* CaAlTeI3 in P21/m: r2SCAN+rVV10 formation energy per atom -1.2 eV/atom
* Sr3AsN in Pnma: r2SCAN+rVV10 formation energy per atom -1.1 eV/atom
* MgCa2Sb2 in Pnma: r2SCAN+rVV10 formation energy per atom -1.1 eV/atom
* ZnIr4B3 in Pmmm: DFT (r2SCAN) formation energy per atom -0.1 eV/atom
* Cs6LaScAs4O16 in P2/c: DFT (r2SCAN) formation energy per atom -2.2 eV/atom
* CsTaNbSe4 in Pmm2: DFT (r2SCAN) formation energy per atom -1.2 eV/atom
* Hg2Rh4B3 in Pmm2: r2SCAN+rVV10 formation energy per atom -0.2 eV/atom
* Ho2NiAuSb2 in P-4m2: DFT-PBEsol formation energy per atom -0.8 eV/atom
* CuRbCl2 in R-3m: r2SCAN+rVV10 formation energy per atom -1.4 eV/atom
* AuBe5-type Cu5Zr: r2SCAN+rVV10 formation energy per atom -0.1 eV/atom
* Bi2Mg2Ba2O in I4/mmm: r2SCAN+rVV10 formation energy per atom -1.4 eV/atom
* Y3BPI in P3m1: DFT (r2SCAN) formation energy per atom -1.1 eV/atom
* CuPdH in P4/mmm: r2SCAN+rVV10 formation energy per atom -0.1 eV/atom
* Al3USi in P2/m: DFT (r2SCAN) formation energy per atom -0.2 eV/atom
* OsLaSi in P4/nmm: DFT (r2SCAN) formation energy per atom -0.7 eV/atom
* ScSiBr in P-3m1: r2SCAN+rVV10 formation energy per atom -1.2 eV/atom
* ThOF2 (thorium oxyfluoride) in P63/mmc: DFT (r2SCAN) formation energy per atom -4.3 eV/atom; vs experimental value: ThOF2 (phase not stated): formation enthalpy -1665.2 kJ/mol (298 K)
* NpGe3 in P4/mmm: DFT (r2SCAN) formation energy per atom -0.3 eV/atom
* InNaF4 in I41/amd: DFT (r2SCAN) formation energy per atom -2.9 eV/atom
* Er3Cu4Ge4 in Immm: DFT (r2SCAN) formation energy per atom -0.7 eV/atom
* Li3YI6 (lithium yttrium iodide) in C2/m: r2SCAN+rVV10 formation energy per atom -1.5 eV/atom
* GaZn2Se3Br in P1: r2SCAN+rVV10 formation energy per atom -0.8 eV/atom
* elpasolite cesium sodium yttrium fluoride: DFT (r2SCAN) formation energy per atom -3.6 eV/atom
* HfNa2S3 in C2/m: DFT (r2SCAN) formation energy per atom -1.7 eV/atom